HCOOH(ads) → HCOO(ads) + H(ads) on Ru(0001) with 2.9 nm⁻² of preadsorbed trimethylenemethane (1.02 nm² cell, tmm: trimethylenemethane) was studied in harmonic transition-state theory on RPBE//rev-vdW-DF2 (remark: the barrier may be too high, as the path starts above the reactants' lowest state), where its base-10 logarithm of the per-site reverse rate constant in s⁻¹ at 300 °C and unit coverages equals 3.8.
Within harmonic transition-state theory on r2SCAN+rVV10//rev-vdW-DF2, the reaction Si3H8* → SiH3SiHSiH3* + H* on Ni-terminated δ-Ni2Si(100) (axes b < a < c) precovered with 13.4 Si per nm² (1.05 nm² cell) (remark: the same calculation in rev-vdW-DF2 missed its lab check on clean surfaces' barriers; the surface itself rearranges) is found to have a base-10 logarithm of the per-site reverse rate constant in s⁻¹ at 300 °C and unit coverages of -6.3.
Within harmonic transition-state theory on rev-vdW-DF2, the reaction RhO(MeCp)* → Rh(MeCp)* + O* on Rh(211) (remark: this method missed its lab check on barriers; an adsorbate's ring lies on the surface, and has nearly left its metal) is found to have a base-10 logarithm of the per-site reverse rate constant in s⁻¹ at 300 °C and unit coverages of 7.8.
the reaction HBr* → Br* + H* on Si/Ti-terminated C54-TiSi2(131) (axes a < b < c) was studied in harmonic transition-state theory on r2SCAN+rVV10//rev-vdW-DF2 (remark: the same calculation in rev-vdW-DF2 missed its lab check on barriers; probably too high; no saddle, as the path falls straight to the products), where its base-10 logarithm of the per-site reverse rate constant in s⁻¹ at 300 °C and unit coverages equals -1.1 and its log10 of the reaction probability per gas-surface collision at 300 °C equals 0.0.
the reaction W(C6H6)* → W* + C6H6* on W(110) was studied in harmonic transition-state theory on optB88-vdW//rev-vdW-DF2 (remark: the same calculation in rev-vdW-DF2 missed its lab check on barriers), where its base-10 logarithm of the per-site reverse rate constant in s⁻¹ at 300 °C and unit coverages equals 8.7.
decomposition of adsorbed CH3C(CH)NC to adsorbed CH3CCH and adsorbed CN on Ni/Si-terminated NiSi(111) was studied in harmonic transition-state theory on RPBE//rev-vdW-DF2, where its base-10 logarithm of the per-site reverse rate constant in s⁻¹ at 300 °C and unit coverages equals 2.2.
the transfer of one hydrogen atom from SiH2Cl2* to the surface, leaving SiHCl2*, on CoSi(100) (Co/Si-terminated, 4.3 preadsorbed PF3/nm²) (lateral cell area: 1.17 nm²) was studied in harmonic transition-state theory on RPBE//rev-vdW-DF2, where its base-10 logarithm of the per-site reverse rate constant in s⁻¹ at 300 °C and unit coverages equals 10.8 and its decadic logarithm of the reactive sticking coefficient at 300 °C in the absence of blocking by the layer equals -12.2.
Within harmonic transition-state theory on rev-vdW-DF2, SiH3Cl(ads) → SiH3(ads) + Cl(ads) on Si-terminated PtSi(011), axes b < a < c, at an F precoverage of 5.1 nm⁻² (lateral cell area: 1.58 nm²) (remark: this method missed its lab check on clean surfaces' barriers; the surface itself rearranges; the layer rearranges into a higher form than its reference, and a lower one may exist) is found to have a base-10 logarithm of the per-site reverse rate constant in s⁻¹ at 300 °C and unit coverages of 1.7.